We ran GGA-PBEsol on In2GaSb3 in P3m1 (+3% biaxial strain in the (0001) plane, other dimensions held) and found that its mean NN distance is 2.786 Å, its shortest Sb–neighbor distance in the first coordination shell is 2.683 Å and its first-shell Sb bond distance (max.) is 2.857 Å.

When MnFePd in I4mm (+3.6% shear strain between [001] and [100]) is calculated with GGA-PBE, the mean NN distance is 2.553 Å, the shortest Pd–neighbor distance in the first coordination shell is 2.647 Å and the first-shell Pd bond distance (max.) is 2.747 Å.

When PbZn3S4 in P3m1 (on the lattice of CdZn3S4) is calculated with GGA-PBEsol, the mean NN distance is 2.328 Å and the average of the 4 shortest interatomic distances from the Pb site is 2.711 Å.

We ran GGA-PBE on CoPtF4 in Cmmm (on the lattice of CoNiF4) and found that its mean NN distance is 1.956 Å and its average of the 6 shortest interatomic distances from the Pt site is 2.141 Å.

We ran GGA-PBEsol on full-Heusler MnRu2Si (+3% biaxial strain in the (001) plane, other dimensions held) and found that its mean NN distance is 2.583 Å, its shortest Si–neighbor distance in the first coordination shell is 2.583 Å and its first-shell Si bond distance (max.) is 2.583 Å.

We ran DFT-LDA on In2Ga3AuBi6 in P3m1 (on the lattice of In2Ga3AuSb6) and found that its mean NN distance is 2.647 Å and its average of the 4 shortest interatomic distances from the Bi site is 2.676 Å.

We ran r²SCAN on NiCrO4 in Cmcm (+1% uniaxial strain along [100], other dimensions held) and found that its mean NN distance is 1.715 Å, its shortest Ni–neighbor distance in the first coordination shell is 1.976 Å and its first-shell Ni bond distance (max.) is 2.044 Å.

When TaW2 in Fmmm (+2% uniaxial strain along [100], other dimensions held) is calculated with GGA-PBEsol, the mean NN distance is 2.746 Å, the shortest Ta–neighbor distance in the first coordination shell is 2.788 Å and the first-shell Ta bond distance (max.) is 2.801 Å.

We ran GGA-PBEsol on Li3V3S5Se in Cm (+1.5% biaxial strain in the (001) plane, other dimensions held) and found that its mean NN distance is 2.385 Å, its shortest S–neighbor distance in the first coordination shell is 2.240 Å and its first-shell S bond distance (max.) is 2.694 Å.

We ran GGA-PBE on HfMoN2 in P3m1 (on the lattice of TiMoN2) and found that its mean NN distance is 1.942 Å and its average of the 4 shortest interatomic distances from the Hf site is 2.008 Å.

We ran GGA-PBE on IrSi in P213 (on the lattice of CoSi) and found that its mean NN distance is 2.338 Å and its average of the 13 shortest interatomic distances from the Ir site is 2.552 Å.

When Zn2CdGa2GeO8 in Cm (-1.5% uniaxial strain along [010], other dimensions held) is calculated with GGA-PBE, the mean NN distance is 1.962 Å, the shortest Ga–neighbor distance in the first coordination shell is 1.853 Å and the first-shell Ga bond distance (max.) is 2.080 Å.

When HfSnS2Se2 in P2/m (+3% biaxial strain in the (100) plane, other dimensions held) is calculated with PBE+D3(BJ), the mean NN distance is 2.625 Å, the shortest Sn–neighbor distance in the first coordination shell is 2.628 Å and the first-shell Sn bond distance (max.) is 2.768 Å.

When Cd3SnSe3Te in P3m1 (on the lattice of Cd3ZnSe3Te) is calculated with GGA-PBEsol, the mean NN distance is 2.616 Å and the average of the 4 shortest interatomic distances from the Sn site is 2.914 Å.

When rock-salt NbC in Fm-3m (+2.25% biaxial strain in the (001) plane, other dimensions held) is calculated with GGA-PBE, the mean NN distance is 2.238 Å, the shortest Nb–neighbor distance in the first coordination shell is 2.238 Å and the first-shell Nb bond distance (max.) is 2.288 Å.

We ran GGA-PBEsol on Pb3ZrO5 in I4/mcm (on the lattice of Pb3TiO5) and found that its mean NN distance is 2.179 Å and its average of the 4 shortest interatomic distances from the Zr site is 1.945 Å.

When YZn in Pm-3m (on the lattice of LaZn) is calculated with GGA-PBEsol, the mean NN distance is 3.194 Å and the average of the 8 shortest interatomic distances from the Y site is 3.194 Å.

When VTiGe2Si2 in F222 (on the lattice of HfTiGe2Si2) is calculated with GGA-PBEsol, the mean NN distance is 2.630 Å and the average of the 10 shortest interatomic distances from the V site is 2.775 Å.

We ran GGA-PBEsol on MoH in P42/mmc (on the lattice of TiH) and found that its mean NN distance is 1.849 Å and its average of the 4 shortest interatomic distances from the Mo site is 1.849 Å.

We ran GGA-PBE on a 2D form of In5GaSe6 (+4.8% biaxial strain in its plane) and found that its mean NN distance is 2.663 Å, its thickness t measured between outermost atomic centres is 5.086 Å, its shortest Se–neighbor distance in the first coordination shell is 2.559 Å and its first-shell Se bond distance (max.) is 2.747 Å.

We ran GGA-PBE on ordered Ge0.75Si0.25O2 in C2 (+3% uniaxial strain along [100], other dimensions held) and found that its mean NN distance is 1.709 Å, its shortest O–neighbor distance in the first coordination shell is 1.635 Å and its first-shell O bond distance (max.) is 1.770 Å.

We ran GGA-PBEsol on a 2D form of ordered WS1.5Se0.5 (+3% biaxial strain in its plane) and found that its mean NN distance is 2.437 Å, its thickness t measured between outermost atomic centres is 3.223 Å, its shortest W–neighbor distance in the first coordination shell is 2.411 Å and its first-shell W bond distance (max.) is 2.543 Å.

When a 2D form of NbSe2 (-1.5% biaxial strain in its plane) is calculated with GGA-PBE, the mean NN distance is 2.603 Å, the thickness t measured between outermost atomic centres is 3.391 Å, the shortest Nb–neighbor distance in the first coordination shell is 2.603 Å and the first-shell Nb bond distance (max.) is 2.603 Å.

When FeSn2 in Fmmm (+2% uniaxial strain along [001], other dimensions held) is calculated with GGA-PBE, the mean NN distance is 2.778 Å, the shortest Sn–neighbor distance in the first coordination shell is 2.807 Å and the first-shell Sn bond distance (max.) is 3.480 Å.